Calculated properties

Task: estimate the DFT-r2SCAN result for Ba$_2$PtAu$_3$Ga$_4$ [No. 115].
Answer: ε$_2$ at 3 eV excluding the intraband (Drude) term 6.1 and ε$_2$ at 5 eV excluding the intraband (Drude) term 6.2

Task: estimate the DFT-r2SCAN result for Cu$_{12}$Zn$_3$Ga [No. 123].
Answer: ε$_2$ at 0.5 eV excluding the intraband (Drude) term 64, ε$_2$ at 0.75 eV excluding the intraband (Drude) term 19, ε$_2$ at 1 eV excluding the intraband (Drude) term 7.9, ε$_2$ at 1.25 eV excluding the intraband (Drude) term 4.2, ε$_2$ at 1.5 eV excluding the intraband (Drude) term 2.7 and ε$_2$ at 2 eV excluding the intraband (Drude) term 3.6